According to HSE, melilite-type Ba2CuGe2O7 has a magnetic moment of 0.08 μB/atom.
According to HSE, the (1 1 0) facet of tetragonal IrNi4 intermetallic [I4/m] (11.9 Å thick film) (remark: doubtful) has a work function of 4.28 eV.
According to PET-OMat-S (machine-learned potential), Nb2PdPtGe2 [Pmc21] has a bulk modulus of 187 GPa.
At the r²SCAN level, monoclinic Pt2CoNi3Cu6 intermetallic [Cm] shows a volume of 12.0 Å³/atom.